DFT results

| Crystal | Space group | Method | Remark | Enthalpy of formation [eV atom⁻¹] | lab value |
|---|---|---|---|---|---|
| Al5Si | Cmmm | SG4 | - | 0.0 | - |
| ordered PbGe0.5Si3.5 | R3m, rhombohedral | SOGGA | doubtful: it includes the strain energy of another functional's geometry | 0.3 | - |
| ordered Cs0.25Rb0.25K0.5O | C2, monoclinic | MACE-MPA-0 (machine-learned potential) | - | -1.1 | - |
| ordered Hf0.5Zr0.5Al2 | F-43m, cubic | SCAN | - | -0.5 | - |
| Ag3PO4 | P-3m1, trigonal | r²SCAN+D3(BJ) | - | -1.2 | Ag3PO4 (P-43n): formation enthalpy = -1005 kJ/mol (298 K) |
| V2GeO | R3m | RPA@r²SCAN | - | -1.0 | - |
| AlAuNb | P-6m2, hexagonal | r2SCAN meta-GGA | - | -0.3 | - |
| AgRhSr2 | P4/mmm, tetragonal | DFT-LDA | - | -0.2 | - |
| VPtGa | P-62m | LAK | doubtful: it includes the strain energy of another functional's geometry | -0.5 | - |
| ordered Sc0.5In0.25Al0.25N | Cm, monoclinic | PET-OMat-S (machine-learned potential) | - | -1.1 | - |
| Al3Rh4Ti | P4/mmm, tetragonal | DFT-LDA | - | -1.1 | - |
| Cs3Cl2Br | P-3m1, trigonal | SevenNet-0+D3(BJ) (machine-learned potential) | - | -2.1 | - |